Simulation summary

Task: estimate the r2SCAN+rVV10 result for a w-Al0.67Sc0.33N(0001) capacitor (Al(111) electrodes, shorted, V = 0) (8 cation planes thick, ordered alloy with zigzag chains of the rarer cation, fcc Al strained to fit the film, abrupt single-domain model, with 1/3 N removed for each outermost cation at its top interface, polarized away from the top interface) (remark: not checked against measurements; an electrode reconstructed in the reference capacitor; includes any change in the interface's reconstruction).
Answer: energy change from the stoichiometric interface (relative to N2 at 0 K, uncorrected) 3.59 eV per N removed